Calculated properties

With r²SCAN+D3(BJ), we obtain for a neutral vacancy on the O sublattice (v_O) (4-fold site) in VHfO₄ in P2/c (periodic cell with 24 atoms) a cell spin magnetic moment of 4.008 Bohr magnetons and a maximum local spin moment of 1.080 Bohr magnetons.